Simulation summary

| Crystal | Space group | Method | Result |
|---|---|---|---|
| Br$_3$Cs$_4$N$_2$ | No. 15 | r2SCAN+rVV10 | nearest-neighbour N–N distance 1.17 angstrom; nearest-neighbour Cs–N distance 3.11 angstrom; nearest-neighbour Cs–Br distance 3.52 angstrom |
| Ag$_3$S$_6$Sc$_2$Y | No. 12 | r2SCAN meta-GGA | shear modulus μ 19.8 GPa; Young's modulus of elasticity 51.8 GPa; Poisson's ratio 0.31; crystallographic density D$_x$ 4.45 g/cm³; bulk modulus 28.0 GPa; universal elastic anisotropy index 6.5 |